DFT results

| compound | symmetry | system | theory | remark | result | experiment |
|---|---|---|---|---|---|---|
| gas-phase reaction Hf(NEt2)4 → HfH(NEt2)3 + EtN=CHMe | - | - | PBE0-D3(BJ) | not checked against measurements; the saddle lies below the separated products | activation enthalpy at 298 K (one step) 169.0 kJ/mol; activation entropy at 298 K and 1 bar (one step) -17 J/(mol K) | - |
| gas-phase silylation Cu(Me-amd) + SiH4 → Cu(SiH3) + HMe-amd | - | HMe-amd: N,N'-dimethylacetamidine, Me-amd: N,N'-dimethylacetamidinate | transition-state theory with Eckart tunneling on ωB97M-V//ωB97X-D3(BJ) | not checked against measurements; overstated, as the saddle lies below the reactants; the pair may be trapped as a complex | log10 of the rate constant in cm³ molecule⁻¹ s⁻¹ (100 °C, high-pressure limit) -13.2; log10 of the rate constant in cm³ molecule⁻¹ s⁻¹ (200 °C, high-pressure limit) -13.3; log10 of the rate constant in cm³ molecule⁻¹ s⁻¹ (300 °C, high-pressure limit) -13.3; log10 of the rate constant in cm³ molecule⁻¹ s⁻¹ (400 °C, high-pressure limit) -13.3 | - |
| (0001) surface of β-Si3N4 with NH2 and NH coverages of 6.0 and 6.0 nm⁻² | - | F atom (bonded to Si; F-Si 1.59 Å; one of 2 alike) of intact adsorbed SiF4, areal coverage of 0.67 per square nanometer | HSE06 ΔSCF on r2SCAN+rVV10 geometries | its lab check passed, but had no case like this | core-level F 1s binding energy (from the vacuum level of the adsorbate-free surface, calibrated to one measured line) 690.40 eV | - |
| the gas-phase dissociative electron attachment e⁻ + TaHCl → TaCl⁻ + H | - | - | ωB97M-V//ωB97X-D3(BJ) | not checked against measurements; includes a large, rough spin-orbit shift; a ground state's spin is unsure | thermochemical threshold energy at 0 K 1.64 eV | - |
| copper | Fm-3m | S substituting for Cu at an extrinsic stacking fault (ESF) on (111) | r2SCAN | this method missed its lab check | change in the fault energy per 1% of sites (estimated for a dilute random solution) -14.5 mJ/m² | - |
| Na adatom on freestanding h-BN monolayer with a B vacancy, biaxially stretched by 6% | - | - | RPBE on r2SCAN+rVV10 geometries | not checked against measurements; leaving the opening costs more | barrier to pass through the sheet from where it lands 1.78 eV | - |
| substrate-free 1L 2H-MoTe2 with one Pd adatom | - | - | rev-vdW-DF2 | not checked against measurements | binding energy of the free neutral atom to the sheet (positive if bound) 2.53 eV | - |
| 4-cation-layer unsupported (101) slab of anatase TiO2 (space group I41/amd) | - | bare slab subjected to a biaxial strain of +2% | one-shot HSE06 on r2SCAN+rVV10 orbitals and geometries | not checked against measurements; the k-mesh can miss a band edge | ionisation energy (mean of both faces) 8.44 eV | - |
| nickel monosilicide (1 0 1) | Pnma | outer planes as cut: Si/Si/Si/Ni at depths of 0.0/0.7/1.4/1.5 Å, axes: 5.2 × 3.4 × 5.6 Å | rev-vdW-DF2 | not checked against measurements | work function 5.07 eV | NiSi (Pnma): work function 4.84 eV (approximate value) |
| 6-atom copper nucleus on the clean InP(110) surface | - | adsorbed without reacting with the surface | r2SCAN+rVV10 | this method missed its lab check; may include a change of the surface itself; an atom lies within the surface; rests on an intact structure that is metastable against reacting with the surface; the flat form isn't level | energy of the heaped or upright form less the flat-lying form -0.03 eV | - |
| diamond cubic Si | Fd-3m | vacancy of Si next to interstitial Li, net spin 3 μB at charge 0 and 2 μB at charge -1 | HISS | the spin is unsure; from an extrapolated curve; such barriers missed their lab check, and real ones can be far lower | classical capture barrier from the configuration-coordinate curves (electron capture at charge 0) 0.08 eV; classical capture barrier from the configuration-coordinate curves (hole capture at charge -1) 1.25 eV | - |
| clean Ru(0001) surface | - | Cl atom (bonded to 3 Ru of the surface) of the adsorbed product of the step TiCl4 → TiCl3* + Cl*, areal coverage of 0.99 per square nanometer | RPBE ΔSCF on r2SCAN+rVV10 geometries | not checked against measurements; the product may have lower forms | core-level Cl 2p3/2 binding-energy shift (relative to Cl bonded to Ti in gaseous TiCl4, after adding the adsorbate-free surface's work function) -2.07 eV | - |
| hydrogenated amorphous SiCN with 39 atomic percent hydrogen (simulated as Si36N22C28H54) | - | one Ne atom | r2SCAN on r2SCAN+rVV10 geometries | not checked against measurements; the glass is a bond-switching model | solution energy at the lowest site (from the free gas, negative if bound, median over 5 cells) -0.05 eV | - |
| *MoO2F → *MoOF + *O over Mo(110) | - | - | harmonic transition-state theory on r2SCAN+rVV10//rev-vdW-DF2 | the same calculation in rev-vdW-DF2 missed its lab check on barriers | log10 of the forward rate constant in s⁻¹ (200 °C) 10.3; log10 of the forward rate constant in s⁻¹ (300 °C) 10.7; log10 of the forward rate constant in s⁻¹ (400 °C) 11.0; log10 of the backward rate constant in s⁻¹ (300 °C, per site at unit coverages) 7.2 | - |
| molybdenum phosphide | P-6m2 | freestanding 0.84-nm-thick (10-10)-oriented thin film, asymmetric slab of 6 atomic layers, P-terminated top surface, T = 300 K, transport along [0001] | r2SCAN | not checked against measurements | ballistic conductance per width 8.12 G₀/nm; ballistic conductance per cross-sectional area 0.749 ×10¹⁵ S/m²; ratio to the bulk's ballistic conductance per area 1.02; ratio to the bulk's conductivity (at the same constant relaxation time) 0.525 | - |
| gas-to-solid reaction forming one TiSi2(s) from TiCl4(g) and 4 SiH4(g), with 2 SiCl2(g) and 8 H2(g) as by-products | - | - | ωB97M-V with measured sublimation enthalpies and rev-vdW-DF2's formation energy of the solid | this method missed its lab check | reaction enthalpy at 298 K 1.37 eV | - |
| SnO2:Ta (P42/mnm, 2.08% of Sn sites, [Ta] = 5.7×10²⁰ cm⁻³) | - | non-SOC calculation, ordered array of neutral impurities, host at its undoped r2SCAN lattice constants | LAK on r2SCAN geometries | the same calculation in HSE06 missed its lab check | optical effective mass along c (undoped host with as many electrons in rigid bands) 0.309 m_e; optical effective mass perpendicular to c (undoped host with as many electrons in rigid bands) 0.376 m_e | - |
| the gas-phase dissociative ionization e⁻ + Zr(NH2)2(NMe2)2 → Zr(NH2)(NMe2)2⁺ + NH2 + 2 e⁻ | - | - | ωB97M-V//ωB97X-D3(BJ) | not checked against measurements | thermochemical threshold energy at 0 K 9.62 eV | - |
| ZnO (wurtzite), Li content 4.17% and Sc content 4.17% of cation sites | - | single-domain, fully relaxed Zn44Li2Sc2O48 supercell, one special quasi-random structure | PBEsol | the same calculation in r2SCAN+rVV10 missed its lab check | piezoelectric constant d33 13.6 pm/V; piezoelectric constant d31 -6.6 pm/V; piezoelectric constant d15 -13.3 pm/V; piezoelectric constant d33,f of a clamped film (along c) 6.61 pm/V | - |
| e + Ru(O2CH)2 → O2CH + Ru(O2CH)+ + 2e (dissociative ionization, gas phase) | - | - | r2SCAN-D4//ωB97X-D3(BJ) | not checked against measurements | thermochemical threshold energy at 0 K 12.15 eV | - |
| CHOH* on Ir(111) | - | - | RPBE//rev-vdW-DF2 | the same calculation in rev-vdW-DF2 missed its lab check | formation energy (against CH4(g), H2O(g) and H2(g)) 1.55 eV | - |
| gaseous RuI4 | - | name: ruthenium tetraiodide | PBE0-D3(BJ)//ωB97X-D3(BJ) | not checked against measurements; probably a little low, as the bonds to iodine come out too short | vertical electron affinity 3.04 eV | - |
| freestanding (100) film of cubic-phase CeO2 (fluorite, space group Fm-3m) with a thickness of 6 cation layers | - | after adsorption of 2 H2O per 29 Å² on each of the two surfaces | one-shot HSE06 on r2SCAN+rVV10 orbitals and geometries | not checked against measurements | energy relative to the bulk cubic (fluorite, Fm-3m) phase and free H2O at 0 K 11.2 meV per cation | - |
| reduced-density amorphous InGaZnO4 (ρ = 5.24 g cm⁻³) | - | O atom (bonded to 1 In and 2 Ga; 3.15 Å from the defect) at interstitial H (charge +1; as a hydroxyl; nearest metals Ga at 2.4 Å, Zn at 2.4 Å, In at 3.1 Å, Ga at 3.3 Å and Ga at 3.3 Å) | r2SCAN | not checked against measurements; a learned potential made the glass; without the cell's charged background, about 0.2 eV higher per unit of positive charge; with the core hole its sign may differ | initial-state O 1s binding-energy shift (relative to its element's mean in the defect-free film) 0.10 eV; initial-state O 1s binding-energy shift (relative to the same atom without the defect) -0.37 eV | - |
| substitutional F on the O site in amorphous Ga-Zn-O (Ga:Zn = 5:1) | - | on a threefold-coordinated O site with Ga neighbors at 1.87, 1.93 and 1.95 Å in the pristine host | HSE06 | a learned potential made the glass; not checked against measurements; one site in one model; includes a lasting rearrangement of the glass | transition level below conduction band (+1/-1) -0.10 eV | - |
| amorphous In-Ga-Zn oxide (In:Ga:Zn = 3:1:2) | - | O atom (bonded to 3 In and 1 Zn; 2.70 Å from the defect) at interstitial H (charge -1; as H on metal; nearest metals Zn at 1.8 Å, In at 1.8 Å, Ga at 2.3 Å, Zn at 2.6 Å and In at 3.5 Å) | LAK on r2SCAN geometries | such values missed their lab check; a learned potential made the glass; usually not the lowest form at this charge | quadrupole coupling C_Q of ¹⁷O -1.85 MHz | - |
| three-coordinated Si defect (2 × Si, 1 × O neighbors) near the interface of Si(001) with Al2O3 | - | 0.6 Å into the Si from interface 2, the lower (001) face of Si against Al2O3, total charge 0, reaction: Si-H → bare Si + H in a nearby bond | HISS + transition-state theory with a kT/h prefactor | one path at one site in one model; the same calculation in HSE06 missed its lab check | log10 of the zero-point-corrected forward rate per second (at 125 °C) -23.8; log10 of the zero-point-corrected forward rate per second (at 400 °C) -8.6; log10 of the zero-point-corrected reverse rate per second (at 125 °C) 4.3; log10 of the zero-point-corrected reverse rate per second (at 400 °C) 8.1 | - |
| isolated Zn⁰–Ge⁰ atom pair | - | sign convention: + for a positive Ge end, state: lowest found | scalar-relativistic r2SCAN | - | dipole moment (2 Å apart) -1.64 D; dipole moment (2.2 Å apart) -1.79 D | - |
| cubic diamond (carbon) | - | substitutional N (N_C) | DD-RSH-CAM | - | distance from the N atom to its nearest neighbour, C (charge 0) 1.47 Å; displacement of the N atom from the lattice site (charge 0) 0.23 Å; distance from the N atom to its nearest neighbour, C (charge -1) 1.43 Å; displacement of the N atom from the lattice site (charge -1) 0.35 Å | - |
| amorphous SiO2 with one OH group to six Si (modelled as Si36O75H6) | - | one H2 molecule, at one cell's lowest site, centred 2.91 Å from the nearest atom of the undisturbed glass, closest contact H to H 2.71 Å, at rest | r2SCAN+rVV10 | the glass is a bond-switching model | harmonic wavenumber of the guest with the glass held still (highest mode) 4350 cm-1; harmonic wavenumber of the guest with the glass held still (2nd highest mode) 240 cm-1; harmonic wavenumber of the guest with the glass held still (3rd highest mode) 190 cm-1; harmonic wavenumber of the guest with the glass held still (4th highest mode) 170 cm-1 | - |
| perovskite-type KTaO3 | - | (001) film at +1% biaxial strain, space group Amm2, pseudocubic axes a ≤ b, single domain at 0 K and fixed strain | r2SCAN+rVV10 with PBEsol's Born charges and ε∞ | this method missed its lab check; the cell is polar, so this may be a frozen ferroelectric's response; the soft mode is very sensitive to the pseudopotentials | mean static permittivity 110; static permittivity normal to the film 87.5; static permittivity along a 121; static permittivity along b 122; static permittivity along c 87.5 | - |
| a-InGaZnO (In:Ga:Zn = 5:1:3) | - | Zn atom (bonded to 4 O; 3.66 Å from the defect) at interstitial H (charge +1; as a hydroxyl; nearest metals In at 2.3 Å, In at 2.5 Å, In at 2.6 Å, Ga at 2.6 Å and In at 3.2 Å) | HSE06 on r2SCAN geometries | such values missed their lab check; a learned potential made the glass | quadrupole coupling C_Q of ⁶⁷Zn -25.5 MHz | - |